Relaxed structures from a DFT study of a Ga vacancy near the interface of Al2SiO5 on GaN(0001)

They can include metastable forms and reference structures, such as a clean host or a free molecule. Learned potentials proposed many of the starting structures, and made any amorphous part.

A periodic cell (Al30Ga74H4N75O76Si15, charge +2, net moment 1 μB), relaxed in r2SCAN:
274
Lattice="11.4785 0 0 -0.4415 11.47 0 0.5053 -0.5656 23.5528" pbc="T T T"
N 0.484 1.645 0.016
N 2.684 3.917 0.032
N 8.044 5.572 0.034
N 7.258 8.689 0.006
N 9.409 10.9 0.033
N 3.62 0.824 0.066
N 1.012 10.124 0.069
N 4.181 9.062 0.286
Ga 8.5 0.742 0.501
Ga 5.403 1.429 0.539
Ga 7.589 3.739 0.549
Ga 1.445 5.34 0.545
Ga 9.923 6.008 0.549
Ga 10.713 3.002 0.611
Ga 0.628 8.288 0.581
Ga 8.986 9.101 0.621
Ga 5.979 9.882 0.642
Ga 2.236 2.121 0.672
Ga 4.413 4.202 0.664
Ga 6.956 7.013 0.679
Ga 2.799 10.476 0.703
Ga -0.314 11.372 0.71
N 4.277 7.818 0.983
N 3.835 7.75 2.347
N 8.52 0.728 2.474
N 5.427 1.486 2.502
N 7.637 3.772 2.503
N 4.543 4.564 2.514
N 1.49 5.345 2.51
N 9.869 6.063 2.516
N 0.613 8.363 2.53
N 0.135 -0.061 2.624
N 2.329 2.231 2.592
N 10.74 3.013 2.561
N 6.795 6.841 2.567
N 9.007 9.129 2.579
N 5.926 9.961 2.579
N 2.787 10.666 2.619
Ga 5.027 6.346 3.144
Ga 1.935 7.115 3.122
Ga 6.782 0.26 3.212
Ga 3.669 0.98 3.23
Ga 0.559 1.729 3.247
Ga 8.969 2.503 3.168
Ga 5.891 3.264 3.179
Ga 2.753 4.039 3.192
Ga 11.194 4.806 3.177
Ga 8.117 5.54 3.183
Ga 10.322 7.842 3.192
Ga 7.236 8.655 3.219
Ga 4.169 9.485 3.244
Ga 1.022 10.136 3.245
Ga 9.393 10.918 3.215
N 8.965 2.502 5.119
N 5.865 3.274 5.116
N 2.781 4.026 5.13
N 11.191 4.8 5.124
N 8.088 5.558 5.126
N 4.983 6.337 5.082
N 1.946 7.11 5.083
N 10.316 7.857 5.143
N 6.761 0.23 5.154
N 3.665 0.972 5.172
N 0.575 1.728 5.185
N 7.205 8.629 5.155
N 4.122 9.396 5.166
N 1.023 10.151 5.182
N 9.4 10.92 5.16
Ga 0.129 -0.059 5.831
Ga 8.53 0.728 5.804
Ga 5.425 1.494 5.8
Ga 2.339 2.247 5.82
Ga 10.729 3.018 5.78
Ga 7.639 3.771 5.769
Ga 4.543 4.554 5.765
Ga 1.475 5.324 5.765
Ga 9.863 6.072 5.767
Ga 6.752 6.836 5.765
Ga 3.686 7.608 5.798
Ga 0.603 8.366 5.804
Ga 8.979 9.127 5.797
Ga 5.887 9.908 5.816
Ga 2.782 10.658 5.839
N 8.524 0.718 7.745
N 5.409 1.49 7.739
N 10.725 3.008 7.728
N 7.626 3.761 7.714
N 4.528 4.548 7.709
N 1.465 5.317 7.714
N 9.857 6.067 7.707
N 6.728 6.826 7.709
N 3.67 7.595 7.736
N 8.963 9.118 7.744
N 11.599 -0.07 7.789
N 2.33 2.237 7.779
N 0.597 8.378 7.76
N 5.86 9.896 7.758
N 2.774 10.642 7.794
Ga 11.181 4.791 8.348
Ga 8.077 5.562 8.307
Ga 6.747 0.224 8.366
Ga 3.662 0.952 8.42
Ga 0.546 1.723 8.396
Ga 8.964 2.502 8.376
Ga 5.844 3.28 8.361
Ga 2.773 4.04 8.385
Ga 4.968 6.313 8.405
Ga 1.913 7.091 8.399
Ga 10.304 7.849 8.37
Ga 7.19 8.605 8.375
Ga 4.099 9.358 8.443
Ga 9.379 10.896 8.42
Ga 1.014 10.157 8.479
N 8.084 5.565 10.233
N 6.729 0.241 10.294
N 8.962 2.509 10.337
N 5.822 3.287 10.305
N 11.184 4.777 10.299
N 1.904 7.087 10.334
N 10.316 7.835 10.312
N 7.173 8.587 10.316
N 3.649 0.936 10.387
N 0.516 1.708 10.359
N 2.75 4.028 10.352
N 4.948 6.286 10.361
N 4.09 9.325 10.399
N 9.33 10.887 10.382
N 0.995 10.183 10.5
Ga 7.607 3.808 10.847
Ga 5.414 1.488 10.934
Ga 2.297 2.227 10.89
Ga 9.842 6.056 10.851
Ga 6.731 6.798 10.895
Ga 5.868 9.898 10.926
Ga 8.467 0.729 10.969
Ga 10.714 3.025 10.968
Ga 4.509 4.529 11.04
Ga 1.446 5.326 10.956
Ga 0.585 8.344 10.98
Ga 8.935 9.058 11.016
Ga 11.497 -0.051 11.052
Ga 3.65 7.548 11.127
Ga 2.828 10.615 11.133
H 9.103 8.872 12.525
O 7.564 3.812 12.696
O 9.786 5.671 12.697
O 6.827 6.402 12.681
O 6.059 10.275 12.656
O 5.453 1.804 12.804
O 2.23 2.07 12.755
O 0.875 8.195 12.818
O 11.071 0.349 12.916
O 8.356 1.04 12.854
O 11.108 3.156 12.879
O 4.147 4.163 12.894
O 1.179 5.479 12.852
O 3.538 7.114 12.905
O 3.284 10.479 12.919
Al 7.118 2.237 13.401
Al 0.601 1.762 13.51
Al 11.146 4.834 13.468
Al 8.179 5.422 13.488
Al 3.862 2.224 13.598
Al 2.12 6.689 13.8
Al 9.495 0.128 13.922
Si 6.411 10.031 14.172
O 8.103 10.052 14.211
Al 6.334 7.02 14.296
Si 0.5 8.836 14.259
Si 4.242 4.761 14.426
Si 2.831 10.813 14.414
O 1.284 10.236 14.474
O 8.114 7.01 14.628
O 3.44 0.916 14.705
O 5.896 8.605 14.707
O 10.457 8.898 14.657
O 5.523 5.585 14.849
O 8.711 4.452 14.86
Al 8.796 8.585 15.003
O 7.139 2.299 15.083
O 4.066 3.25 15.118
O 2.902 5.5 15.074
O 1.129 7.55 15.142
O 6.386 -0.325 15.213
O 0.73 1.674 15.19
O 11.185 5.218 15.256
O 9.725 0.658 15.529
O 3.475 10.262 15.885
Si 9.747 4.727 15.98
Al 0.926 0.696 16.539
Si 6.608 2.364 16.545
Al 0.082 6.73 16.483
Al 5.505 -0.399 16.69
Al 3.492 2.34 16.671
O 8.554 8.889 16.689
O 5.226 1.489 16.849
O 10.061 3.319 16.794
O 1.727 3.475 16.884
Al 2.724 5.013 16.91
O 9.683 6.065 16.933
O 0.662 10.464 16.923
Al 9.434 1.497 16.957
O 6.555 3.837 17.15
O 2.555 0.92 17.286
Al 2.555 10.597 17.429
O 7.711 1.57 17.542
O 1.438 6.136 17.476
O 6.72 6.815 17.518
Al 11.689 3.177 17.646
O 3.854 6.601 17.557
O 11.094 8.045 17.564
O 3.92 3.837 17.717
O 6.444 10.125 17.833
O 11.206 1.337 17.862
Si 8.023 9.663 17.962
Al 8.405 6.718 18.103
Si 0.328 9.349 18.074
Si 5.31 6.944 18.262
O 1.969 9.003 18.276
O 4.103 10.791 18.267
O 9.253 -0.4 18.363
Al 5.484 4.027 18.477
Al 2.423 7.273 18.488
O 11.254 4.073 19.065
O 4.969 8.26 19.127
O 8.199 8.381 19.071
O 8.748 5.31 19.247
Al 10.669 0.119 19.257
O 5.43 5.609 19.309
Al 5.307 10.022 19.273
O 11.178 10.168 19.281
Al 7.465 1.756 19.398
O 9.11 2.531 19.402
Si 9.722 4.085 19.621
O 6.189 2.956 19.687
O 6.857 0.158 20.051
O 2.318 6.934 20.14
O 10.678 0.888 20.899
Al 8.046 8.291 20.94
Al 5.774 5.944 20.999
O 1.414 2.53 21.247
O 10.095 3.783 21.242
O 11.597 5.922 21.249
O 9.473 7.428 21.21
O 5.415 9.852 21.17
O 8.092 10.021 21.241
O 1.836 -0.424 21.303
O 2.395 4.679 21.267
O 6.496 7.489 21.258
O 7.638 2.072 21.35
O 4.587 2.392 21.43
O 0.405 8.564 21.412
Al 9.432 2.134 21.522
Si 6.153 2.917 21.537
Al 0.463 4.223 21.511
Si 6.723 10.813 21.492
Si 2.622 6.285 21.576
O 3.094 8.996 21.59
Al 0.859 0.936 21.703
Al 3.052 3.125 21.723
O 4.275 6.541 21.684
O 6.302 4.531 21.768
Si 10.944 7.275 21.769
Al 4.715 8.304 21.825
Si 1.623 9.548 21.856
H 4.075 0.258 22.598
H 8.535 5.054 22.567
H 9.909 10.282 22.565
N 2.184 6.465 23.237
N 7.188 -0.353 23.265
N 9.465 1.944 23.419
N 6.315 2.647 23.448
N 11.704 4.147 23.459
N 10.803 7.266 23.538

A periodic cell (Al30Ga74H4N75O76Si15, charge +1), relaxed in r2SCAN:
274
Lattice="11.4785 0 0 -0.4415 11.47 0 0.5053 -0.5656 23.5528" pbc="T T T"
N 0.48 1.65 0.029
N 2.669 3.919 0.036
N 9.414 10.907 0.045
N 3.623 0.8 0.072
N 7.921 5.65 0.087
N 1.023 10.119 0.066
N 4.248 9.048 0.238
Ga 8.499 0.751 0.502
Ga 5.399 1.439 0.535
Ga 1.42 5.348 0.54
Ga 9.836 6.029 0.548
Ga 10.706 3.014 0.622
Ga 7.561 3.788 0.557
Ga 0.615 8.285 0.575
Ga 8.961 9.092 0.623
Ga 5.966 9.897 0.622
Ga 2.246 2.11 0.671
Ga 4.398 4.246 0.667
Ga 6.662 7.113 0.722
Ga 2.841 10.409 0.687
Ga -0.303 11.366 0.712
N 4.393 7.68 0.928
N 3.906 7.689 2.367
N 8.536 0.729 2.479
N 5.441 1.478 2.501
N 7.642 3.775 2.514
N 4.558 4.557 2.528
N 1.5 5.333 2.506
N 9.877 6.06 2.52
N 0.635 8.346 2.526
N 2.346 2.214 2.594
N 10.751 3.011 2.571
N 6.818 6.855 2.627
N 9.026 9.125 2.583
N 5.962 9.957 2.578
N 2.823 10.624 2.611
N -0.285 11.399 2.628
Ga 2.017 7.114 3.068
Ga 6.796 0.25 3.207
Ga 3.687 0.947 3.215
Ga 0.573 1.722 3.242
Ga 8.975 2.507 3.166
Ga 5.896 3.256 3.178
Ga 2.766 4.03 3.186
Ga 11.207 4.812 3.168
Ga 8.123 5.554 3.179
Ga 5.057 6.341 3.188
Ga 10.344 7.836 3.184
Ga 7.259 8.653 3.235
Ga 4.216 9.424 3.219
Ga 1.05 10.118 3.231
Ga 9.409 10.913 3.208
N 8.977 2.498 5.123
N 5.878 3.264 5.122
N 2.794 4.017 5.131
N 11.205 4.797 5.124
N 8.105 5.551 5.138
N 5.001 6.32 5.124
N 1.968 7.104 5.067
N 10.331 7.852 5.144
N 6.776 0.225 5.157
N 3.679 0.96 5.166
N 0.587 1.723 5.185
N 7.224 8.628 5.177
N 4.142 9.386 5.164
N 1.04 10.143 5.176
N 9.416 10.917 5.16
Ga 1.492 5.326 5.75
Ga 0.146 -0.067 5.821
Ga 8.544 0.723 5.799
Ga 5.438 1.485 5.794
Ga 2.354 2.238 5.81
Ga 10.743 3.016 5.773
Ga 7.651 3.767 5.767
Ga 4.554 4.541 5.772
Ga 9.877 6.067 5.763
Ga 6.771 6.831 5.771
Ga 3.699 7.602 5.796
Ga 0.625 8.353 5.786
Ga 8.998 9.123 5.798
Ga 5.899 9.902 5.815
Ga 2.802 10.643 5.825
N 8.536 0.713 7.746
N 5.419 1.483 7.739
N 10.736 3.004 7.727
N 7.636 3.756 7.719
N 4.537 4.539 7.719
N 1.477 5.313 7.71
N 9.869 6.063 7.71
N 6.742 6.823 7.722
N 3.681 7.591 7.742
N 8.978 9.115 7.75
N 11.612 -0.075 7.786
N 2.341 2.231 7.776
N 0.61 8.372 7.755
N 5.872 9.893 7.765
N 2.786 10.636 7.79
Ga 11.194 4.787 8.341
Ga 8.089 5.557 8.306
Ga 6.758 0.22 8.364
Ga 3.671 0.945 8.414
Ga 0.557 1.717 8.388
Ga 8.975 2.498 8.372
Ga 5.855 3.273 8.36
Ga 2.781 4.034 8.38
Ga 4.979 6.308 8.402
Ga 1.924 7.087 8.395
Ga 10.318 7.846 8.365
Ga 7.203 8.603 8.376
Ga 4.11 9.354 8.441
Ga 9.392 10.893 8.417
Ga 1.026 10.15 8.47
N 8.092 5.562 10.236
N 6.739 0.239 10.295
N 8.971 2.506 10.338
N 5.831 3.282 10.306
N 11.191 4.774 10.298
N 1.911 7.083 10.335
N 10.324 7.831 10.312
N 7.182 8.585 10.322
N 3.656 0.931 10.386
N 0.524 1.704 10.358
N 2.756 4.024 10.352
N 4.955 6.283 10.364
N 4.099 9.322 10.401
N 9.338 10.885 10.383
N 1.003 10.18 10.499
Ga 7.616 3.805 10.845
Ga 9.851 6.053 10.849
Ga 5.42 1.484 10.931
Ga 2.304 2.223 10.885
Ga 6.738 6.795 10.894
Ga 5.877 9.896 10.927
Ga 8.476 0.727 10.971
Ga 10.723 3.023 10.965
Ga 4.516 4.525 11.035
Ga 1.453 5.322 10.955
Ga 0.593 8.341 10.977
Ga 8.946 9.056 11.017
Ga 11.504 -0.054 11.051
Ga 3.657 7.545 11.125
Ga 2.836 10.611 11.132
H 9.113 8.878 12.526
O 7.57 3.813 12.694
O 9.788 5.67 12.699
O 6.83 6.404 12.684
O 6.06 10.283 12.659
O 5.454 1.804 12.8
O 2.232 2.071 12.752
O 0.87 8.191 12.818
O 11.071 0.35 12.918
O 8.36 1.044 12.857
O 11.11 3.155 12.88
O 4.151 4.164 12.892
O 1.178 5.477 12.853
O 3.533 7.115 12.905
O 3.286 10.471 12.921
Al 7.118 2.24 13.398
Al 0.604 1.761 13.508
Al 11.146 4.832 13.472
Al 8.181 5.425 13.487
Al 3.864 2.224 13.595
Al 2.114 6.691 13.799
Al 9.495 0.136 13.934
Si 6.409 10.035 14.175
O 8.101 10.058 14.215
Al 6.338 7.022 14.299
Si 0.495 8.836 14.259
Si 4.238 4.764 14.423
Si 2.832 10.81 14.415
O 1.285 10.232 14.47
O 8.116 7.023 14.629
O 3.439 0.914 14.697
O 5.893 8.608 14.702
O 10.453 8.908 14.658
O 5.516 5.591 14.847
O 8.693 4.463 14.868
Al 8.794 8.596 15.019
O 7.12 2.304 15.078
O 4.057 3.252 15.114
O 2.895 5.5 15.068
O 1.119 7.548 15.141
O 6.382 -0.327 15.22
O 0.732 1.667 15.187
O 11.17 5.22 15.258
O 9.717 0.667 15.543
O 3.472 10.264 15.887
Si 9.732 4.729 15.99
Al 0.916 0.701 16.547
Si 6.595 2.366 16.543
Al 11.547 6.73 16.488
Al 5.507 -0.394 16.702
Al 3.482 2.345 16.671
O 8.55 8.914 16.7
O 5.21 1.493 16.842
O 10.05 3.315 16.786
O 1.715 3.479 16.877
Al 2.715 5.018 16.909
O 9.674 6.07 16.942
O 0.655 10.469 16.918
Al 9.418 1.476 16.994
O 6.539 3.841 17.143
O 2.549 0.924 17.284
Al 2.551 10.602 17.429
O 7.684 1.564 17.538
O 1.432 6.143 17.469
O 3.847 6.596 17.54
O 6.721 6.823 17.515
Al 11.675 3.181 17.64
O 11.086 8.053 17.558
O 3.908 3.838 17.712
O 6.438 10.135 17.846
O 11.207 1.34 17.869
Si 8.017 9.667 17.986
Al 8.398 6.729 18.136
Si 0.321 9.356 18.072
Si 5.303 6.946 18.248
O 1.962 9.009 18.268
O 4.096 10.799 18.271
O 9.248 -0.377 18.359
Al 5.472 4.029 18.475
Al 2.423 7.28 18.483
O 11.238 4.084 19.049
O 4.941 8.264 19.096
O 8.186 8.393 19.092
O 8.732 5.305 19.25
Al 10.658 0.127 19.276
O 5.419 5.613 19.294
Al 5.295 10.017 19.281
O 11.167 10.175 19.276
Al 7.454 1.772 19.404
O 9.102 2.534 19.356
Si 9.711 4.08 19.614
O 6.165 2.956 19.68
O 6.855 0.18 20.059
O 2.281 6.931 20.125
O 10.658 0.898 20.914
Al 5.74 5.952 20.99
Al 8.028 8.294 21.036
O 10.082 3.775 21.23
O 11.569 5.918 21.234
O 9.473 7.433 21.186
O 6.47 7.486 21.246
O 5.421 9.853 21.158
O 8.093 10.041 21.232
O 1.805 -0.421 21.305
O 7.636 2.115 21.341
O 1.393 2.533 21.258
O 2.378 4.676 21.256
O 4.569 2.389 21.427
O 0.398 8.563 21.411
Si 6.132 2.925 21.546
Al 0.442 4.229 21.53
Si 6.722 10.827 21.492
Al 9.419 2.143 21.56
Si 2.595 6.285 21.563
O 4.241 6.554 21.648
O 3.085 9.018 21.551
Al 0.843 0.941 21.721
Al 3.036 3.128 21.73
O 6.26 4.538 21.756
Si 10.934 7.274 21.769
Al 4.697 8.311 21.847
Si 1.614 9.551 21.854
H 4.08 0.237 22.603
H 8.394 5.137 22.621
H 9.916 10.282 22.578
N 7.198 -0.312 23.25
N 2.137 6.46 23.209
N 9.45 1.969 23.443
N 6.291 2.665 23.449
N 11.66 4.165 23.468
N 10.786 7.271 23.534
N 7.766 8.151 23.517

A periodic cell (Al30Ga74H4N75O76Si15, charge +2, net moment 1 μB), relaxed in r2SCAN:
274
Lattice="11.4785 0 0 -0.4415 11.47 0 0.5053 -0.5656 23.5528" pbc="T T T"
N 3.586 0.93 0.034
N 10.286 7.84 0.043
N 7.247 8.614 0.031
N 0.995 10.146 0.032
N 0.468 1.666 0.054
N 2.693 3.967 0.05
N 8.091 5.553 0.075
N 9.386 10.875 0.07
Ga 8.469 0.733 0.498
Ga 5.388 1.489 0.502
Ga 7.57 3.737 0.544
Ga 10.686 3.01 0.63
Ga 4.487 4.489 0.583
Ga 1.418 5.27 0.604
Ga 9.892 5.998 0.593
Ga 6.738 6.847 0.624
Ga 0.573 8.372 0.644
Ga 5.908 9.863 0.581
Ga 2.788 10.578 0.618
Ga 2.237 2.199 0.676
Ga 8.948 9.084 0.707
Ga -0.334 11.389 0.715
N 8.485 0.696 2.481
N 5.403 1.448 2.483
N 7.604 3.748 2.514
N 4.514 4.501 2.545
N 5.872 9.893 2.535
N 2.298 2.207 2.604
N 10.7 2.989 2.582
N 1.438 5.305 2.555
N 9.843 6.044 2.558
N 6.746 6.818 2.575
N 0.575 8.34 2.571
N 8.959 9.105 2.628
N 2.762 10.63 2.565
N -0.335 11.383 2.633
N 3.66 7.582 2.806
Ga 6.734 0.207 3.175
Ga 3.648 0.948 3.199
Ga 0.535 1.71 3.244
Ga 8.922 2.477 3.169
Ga 5.845 3.228 3.16
Ga 2.755 4.006 3.195
Ga 11.15 4.77 3.206
Ga 8.069 5.527 3.176
Ga 5.009 6.253 3.183
Ga 1.852 7.056 3.236
Ga 10.279 7.82 3.223
Ga 7.174 8.6 3.212
Ga 4.115 9.415 3.205
Ga 1.008 10.123 3.244
Ga 9.36 10.904 3.223
N 6.73 0.193 5.134
N 8.932 2.475 5.127
N 5.84 3.239 5.12
N 8.06 5.535 5.138
N 4.964 6.292 5.142
N 3.636 0.942 5.156
N 0.546 1.705 5.191
N 2.749 4 5.151
N 11.154 4.769 5.154
N 1.872 7.07 5.184
N 10.279 7.838 5.173
N 7.168 8.602 5.162
N 4.085 9.371 5.162
N 0.996 10.127 5.188
N 9.373 10.899 5.17
Ga 11.581 -0.078 5.829
Ga 8.492 0.704 5.792
Ga 5.398 1.465 5.781
Ga 2.315 2.22 5.815
Ga 10.694 2.987 5.787
Ga 7.605 3.746 5.765
Ga 4.516 4.51 5.779
Ga 1.437 5.275 5.803
Ga 9.827 6.046 5.778
Ga 6.726 6.811 5.777
Ga 3.653 7.577 5.797
Ga 0.558 8.354 5.837
Ga 8.936 9.11 5.796
Ga 5.848 9.882 5.8
Ga 2.758 10.636 5.831
N 8.503 0.698 7.74
N 5.388 1.469 7.728
N 10.703 2.986 7.736
N 7.606 3.741 7.718
N 4.508 4.518 7.728
N 1.443 5.281 7.746
N 9.839 6.047 7.725
N 6.713 6.806 7.728
N 3.651 7.569 7.741
N 11.577 -0.087 7.793
N 2.312 2.212 7.781
N 0.573 8.363 7.792
N 8.94 9.101 7.754
N 5.836 9.875 7.75
N 2.754 10.622 7.79
Ga 6.724 0.207 8.35
Ga 8.06 5.536 8.317
Ga 3.647 0.931 8.418
Ga 0.531 1.706 8.398
Ga 8.943 2.483 8.377
Ga 5.829 3.254 8.368
Ga 2.759 4.01 8.403
Ga 11.16 4.764 8.367
Ga 4.949 6.285 8.409
Ga 1.898 7.06 8.399
Ga 10.277 7.83 8.371
Ga 7.162 8.589 8.365
Ga 4.076 9.332 8.432
Ga 9.358 10.884 8.416
Ga 0.998 10.147 8.482
N 8.078 5.552 10.24
N 6.715 0.231 10.272
N 8.952 2.498 10.336
N 5.817 3.271 10.312
N 11.172 4.761 10.314
N 1.901 7.056 10.328
N 10.311 7.814 10.324
N 7.157 8.573 10.315
N 3.642 0.919 10.384
N 0.507 1.699 10.358
N 2.745 4.011 10.367
N 4.944 6.264 10.364
N 4.074 9.301 10.384
N 9.318 10.871 10.393
N 0.985 10.176 10.492
Ga 5.404 1.473 10.944
Ga 2.29 2.211 10.893
Ga 7.598 3.798 10.861
Ga 9.832 6.034 10.874
Ga 6.721 6.778 10.903
Ga 5.841 9.894 10.901
Ga 8.443 0.725 10.965
Ga 10.702 3.011 10.987
Ga 1.436 5.304 10.977
Ga 0.595 8.33 10.958
Ga 8.914 9.049 10.977
Ga 11.494 -0.055 11.054
Ga 4.502 4.512 11.061
Ga 3.642 7.528 11.129
Ga 2.82 10.599 11.127
H 9.082 8.751 12.485
O 6.02 10.332 12.616
O 7.572 3.827 12.707
O 9.791 5.676 12.713
O 6.85 6.411 12.685
O 8.35 1.074 12.835
O 5.457 1.808 12.802
O 2.234 2.088 12.751
O 0.966 8.181 12.756
O 11.088 0.37 12.902
O 11.1 3.157 12.885
O 4.164 4.156 12.921
O 1.184 5.453 12.871
O 3.574 7.07 12.899
O 3.32 10.437 12.889
Al 7.114 2.255 13.415
Al 0.616 1.779 13.517
Al 11.138 4.83 13.504
Al 8.19 5.419 13.522
Al 3.867 2.234 13.608
Al 2.161 6.646 13.806
Al 9.512 0.177 13.885
O 8.144 10.066 14.008
Si 6.446 10.063 14.112
Si 0.554 8.818 14.185
Al 6.349 7.035 14.295
O 1.333 10.205 14.436
Si 2.872 10.793 14.385
Si 4.284 4.753 14.458
O 10.488 8.874 14.461
O 8.126 7.027 14.632
O 5.93 8.64 14.638
O 3.451 0.893 14.652
O 8.759 4.463 14.888
O 5.57 5.584 14.851
Al 8.843 8.614 14.882
O 7.115 2.394 15.085
O 4.093 3.241 15.142
O 2.951 5.499 15.104
O 1.158 7.539 15.081
O 6.489 -0.29 15.172
O 0.762 1.73 15.192
O 11.187 5.246 15.277
O 9.722 0.74 15.472
O 3.554 10.276 15.844
Si 9.758 4.752 16.048
Al 0.091 6.754 16.427
O 8.611 9.251 16.431
Al 1.059 0.849 16.587
Si 6.674 2.437 16.578
Al 5.612 -0.386 16.66
O 5.312 1.511 16.845
Al 3.649 2.385 16.75
O 10.097 3.378 16.898
O 0.745 10.599 16.869
Al 9.489 1.362 17.022
O 1.737 3.514 16.991
Al 2.757 5.027 16.963
O 9.683 6.112 16.97
O 6.6 3.89 17.225
O 2.688 0.987 17.306
O 1.455 6.183 17.408
O 11.144 8.161 17.373
Al 2.645 10.647 17.387
O 7.772 1.603 17.53
O 3.996 3.88 17.746
O 3.895 6.618 17.664
Al 11.699 3.246 17.755
O 6.696 6.776 17.757
O 6.512 10.114 17.775
O 11.294 1.391 17.9
Si 8.128 9.702 17.852
Si 0.375 9.433 17.953
Al 8.421 6.729 18.236
O 2.012 9.067 18.168
O 4.195 10.804 18.22
O 9.345 -0.28 18.251
Al 2.415 7.345 18.39
Si 5.298 6.903 18.524
Al 5.547 4.083 18.591
O 8.433 8.439 18.834
O 11.308 4.081 19.242
Al 5.413 10.062 19.234
O 11.231 10.183 19.206
Al 10.738 0.138 19.261
O 8.8 5.3 19.281
O 4.929 8.293 19.309
Al 7.52 1.711 19.381
O 9.144 2.527 19.463
O 6.199 2.829 19.648
O 5.334 5.585 19.564
Si 9.72 4.076 19.686
O 7.048 0.068 19.964
O 2.095 6.975 19.997
O 10.665 0.883 20.915
O 5.339 10.004 21.111
O 2.316 4.69 21.204
O 1.742 -0.38 21.292
O 1.403 2.541 21.285
O 10.068 3.806 21.315
O 9.375 7.296 21.292
O 6.332 7.482 21.337
O 8.03 9.856 21.337
O 7.642 1.94 21.352
O 4.6 2.57 21.415
O 0.256 6.007 21.399
Si 2.391 6.313 21.406
O 0.238 8.635 21.443
O 2.931 9.034 21.36
Al 9.415 2.122 21.538
Si 6.225 2.906 21.512
Al 0.437 4.203 21.474
O 6.677 4.463 21.512
Al 5.641 5.865 21.464
Al 4.591 8.387 21.509
Si 6.741 10.799 21.479
O 4.006 6.643 21.611
Al 3.036 3.185 21.748
Al 7.915 8.135 21.668
Al 0.819 0.973 21.75
Si 10.868 7.306 21.829
Si 1.522 9.585 21.798
H 4.045 0.356 22.565
H 8.56 5 22.607
H 9.893 10.237 22.603
N 2.059 6.465 23.201
N 7.189 -0.336 23.26
N 9.462 1.934 23.435
N 6.311 2.681 23.424
N 5.631 5.582 23.425
N 4.684 8.911 23.435
N 11.697 4.166 23.471
